When the aqueous-phase deprotonation step [Zr(C₃H₂O₄)₂(H₂O)₄] → [Zr(C₃H₂O₄)₂(OH)(H₂O)₂]⁻ + H₂O + H⁺ (ligand, in any protonation state: malonate) is calculated with LC-ωPBE-D3(BJ)/SMD//B3LYP-D4 with no outer waters and a literature proton hydration energy (remark: the same calculation in ωB97M-V/SMD missed its lab check; the method's mean absolute error on like measurements is 4.1 log units), the pKa value at 25 °C is -0.6.
We ran RPBE//rev-vdW-DF2 on the reaction Ru(C2H5)Cp(CO)2* → RuCp(CO)2* + C2H5* on Ru(10-15) precovered with 8.9 CO per nm² (1.69 nm² cell) (remark: the barrier may be far too high, as the path may not begin at the reactant's lowest pose; the reactant is unbound in this method, so this means little) and found that its activation energy from the adsorbed reactant is 0.75 eV.
We ran optB88-vdW//rev-vdW-DF2 on Ti(N(CH3)2)4 adsorbed on Si-terminated C54-TiSi2(111) precovered with 7.7 CH3 per nm² (1.82 nm² cell) (remark: the same calculation in rev-vdW-DF2 missed its lab check on clean surfaces; the surface itself rearranges) and found that its surface binding energy of the adsorbate, E_b (negative if bound) is -0.81 eV.
When Ga replacing Si near the interface of SiO₂ on the polar GaN surfaces (GaN(000-1)/a-SiO₂, N face, interface 2, 3.8 Å into a-SiO₂, site coordinated by 4 O) is calculated with HSE06 (remark: one site in one model), the net magnetic moment (spin only) in charge state -1 is 0.00 Bohr magnetons, the Ga–O bond length, the shortest bond of the Ga atom, in charge state -1 is 1.770 angstrom and the IAO charge of the Ga atom, charge state -1 is 1.24 e.